ScZn2 [P6_3/mmc, #194] | DFT-r2SCAN | states at the Fermi level 0.75 per eV per atom
CrV5O12 [C2] | r2SCAN+U | shear modulus 43.1 GPa | Young's modulus 109 GPa | Poisson ratio 0.26 | density 3.54 g/cm³ | hydrostatic bulk modulus 73.7 GPa | universal anisotropy index 0.56
Na2RuBr6 [P21/c] | DFT-HSE06 | computed band gap 1.67 eV
EuZnSbF [P4/nmm, #129] | DFT-r2SCAN | bulk modulus 53 GPa
Ag4SeF2 [Fdd2, #43] | DFT-r2SCAN | sunlight absorbed by an opaque piece 75 % | daylight through a 10 nm film 66 % | width of hyperbolic range 0.00 eV | mean interband ε2 from 800 to 2500 nm 3.3
CrCuAl [P4/nmm, #129] | DFT-r2SCAN | nearest neighbours (Cr–Cr) 2.47 Å | nearest neighbours (Cu–Al) 2.52 Å
BaPdZrTe3 [P21/m] | r2SCAN+rVV10 | volume 29.3 Å³ per atom
K2TcBrCl5 [I4mm, #107] | r2SCAN+rVV10 | mean spins with what they induce (Tc) 3 μB
cadmium oxide (CdO) [P6_3mc, #186] | DFT-r2SCAN | mean Bader basin volume (Cd) 17.7 Å³ | mean Bader basin volume (O) 14.9 Å³
ScAu2Ga [P6_3/mmc, #194] | DFT-r2SCAN | mean interband ε2 from 800 to 2500 nm 31
K3AuSn4 [Pmmn], 119Sn Mössbauer spectrum | DFT-r2SCAN | mean isomer shift against CaSnO3 or SnO2 2.33 mm/s
Pd12Al3Sb [P4/mmm] | DFT-r2SCAN | mean Bader basin volume (Pd) 16.7 Å³ | mean Bader basin volume (Al) 7.4 Å³ | mean Bader basin volume (Sb) 16.7 Å³